Simulation summary

| Formula | System | Method | Remark | Log10 of an upper bound on the high-pressure rate constant in s⁻¹ (200 °C) | Log10 of an upper bound on the high-pressure rate constant in s⁻¹ (300 °C) | Log10 of an upper bound on the high-pressure rate constant in s⁻¹ (400 °C) |
|---|---|---|---|---|---|---|
| gas-phase reaction Rh(acnac)3 → Rh(acnac)2 + acnac | acnac: 4-methylamino-3-penten-2-onato | a collision-limit estimate on ωB97M-V//PBE0-D3(BJ) | not checked against measurements | -9.0 | -3.5 | 0.3 |